Computed values

Within HISS, an O vacancy holding two H in amorphous In-Ga-Zn oxide (In:Ga:Zn = 2:3:1) (mean over sites, Fermi level at the conduction band minimum, against ½O2 and ½H2) (remark: a learned potential made the glass; not checked against measurements) is found to have a formation energy in charge state +2 of 3.95 eV and a formation energy in charge state 0 of 4.17 eV.

Within r2SCAN-D4/SMD//B3LYP-D4 with 12 explicit outer waters, the acid dissociation [Zr(O2)(OH)2(H2O)2] ⇌ [Zr(O2)(OH)3(H2O)]⁻ + H⁺ in water (ligand, in any protonation state: peroxide) (remark: the same calculation in ωB97M-V/SMD missed its lab check; the method's mean absolute error on like measurements is 2.6 log units) is found to have an acid dissociation constant (pKa) at 25 °C of 2.3.

Within ωB97M-V/SMD//B3LYP-D4, the reaction of HCl with Si(OSiH3)(OH)2–OSiH3 (model compound for SiO2) that cleaves the Si–O linkage in aqueous solution (3 additional explicit water molecules, 1 M preassociated etchant, associative pathway) (remark: this method missed its lab check) is found to have a Gibbs free energy barrier at 25 °C (largest rise from the reactants or any preceding minimum) of 85.6 kJ/mol and a log10 k (Eyring, per bond, k in s⁻¹, 25 °C, 1 M preassociated etchant) of -2.2.

one W atom on a free-standing 1H-WSe2 sheet with an O impurity on one Se site of the upper surface (at its adsorption site for approach from above) was studied in r2SCAN+rVV10, where its atoms-in-molecules (AIM) charge on W equals 0.84 e, its m_Hirshfeld(W) equals 0.00 μB, its N↑ − N↓ equals 0 μB, its nearest-neighbour W–O distance equals 2.06 Å, its nearest-neighbour W–Se distance equals 2.42 Å and its d(W-W)_min equals 2.65 Å.

Within DFT (r2SCAN), Al0.75Sc0.25N (wurtzite), Ca content 8.33% and Zr content 8.33% of cation sites (fully relaxed, single Al28Sc12Zr4Ca4N48 SQS) (remark: the same calculation in r2SCAN+rVV10 missed its lab check) is found to have a kt² of 20.6 %.

Within unimolecular rate theory on PBE0-D3(BJ), gaseous Ni(CH2CHCH2)Cp (10 Pa in N2 diluent (100 Pa)) (remark: the same calculation in ωB97M-V missed its lab check on main-group rates; the fastest channel needs a change of spin, so may be far slower) is found to have a log10 of an upper bound on the total one-step unimolecular decomposition rate in s⁻¹ at 100 °C of -16.1, a log10 of an upper bound on the total one-step unimolecular decomposition rate in s⁻¹ at 200 °C of -8.6, a log10 of an upper bound on the total one-step unimolecular decomposition rate in s⁻¹ at 300 °C of -3.6, a log10 of an upper bound on the total one-step unimolecular decomposition rate in s⁻¹ at 400 °C of -0.2 and a temperature for an upper-limit total one-step unimolecular decomposition rate of 0.01 s⁻¹ of 345 °C.

O on C's site next to P on Si's site in 4H-SiC [P63mc] (in its lowest form at each charge) was studied in DFT (r2SCAN) (remark: not checked against measurements), where its minimum principal component of the elastic dipole tensor, charge state +1, Fermi level at the valence band maximum (positive for expansion) equals -9.4 eV, its elastic dipole tensor, middle principal component, q = +1, EF at VBM, positive if the defect expands the lattice equals -3.9 eV and its largest elastic dipole eigenvalue at charge +1, Fermi energy at the valence-band maximum (positive if the lattice expands) equals 17.0 eV.

Within PBE0-D3(BJ)//ωB97X-D3(BJ), the gas-phase dissociative ionization e⁻ + Ru(PhEt)(cod) → Ru(PhEt)⁺ + cod + 2 e⁻ (PhEt: ethylbenzene, cod: 1,5-cyclooctadiene) (remark: not checked against measurements) is found to have a thermochemical threshold at 0 K of 9.77 eV.